F-doped Σ9 (221)[1-10] symmetric tilt grain boundary of fcc Cu, most favorable interstitial site, 1 solute per 0.77 nm² of boundary; DFT-r2SCAN (remark: this method missed its lab check); segregation energy from a substitutional site in bulk Cu (negative if bound): -0.64 eV